First-principles data

Crystal; Symmetry; Case; Functional; Remark; Energy of formation [eV per atom]
In3P2As; Cm; Cm order with 50% unlike pairs; r2SCAN; -; -0.4
CdZnO2; R-3m, no. 166; -; PBEsol; -; -1.2
SnSi4C5; R3m, no. 160; -; PBE; -; 0.1
TaNbO4; P21/c, no. 14; -; PBE; doubtful: it includes the strain energy of another functional's geometry; -2.7
GeSi5N8; Pm, no. 6; -; PET-OMAD-S (machine-learned potential); -; -1.1
CuAu-ordered Ga2AsSb; P-4m2; -; PBEsol; -; -0.2
CdZn3F8; C2/m; -; PBEsol; -; -2.3
Pt3Cu3SnSb; Pmm2, no. 25; -; PBEsol; -; -0.1